1. HfUN₂ (R3̄m): HSE06 formation energy per atom -1.77 eV/atom
2. CuLu₂TlS₄ (R3m): r2SCAN+rVV10 bulk modulus B 66 GPa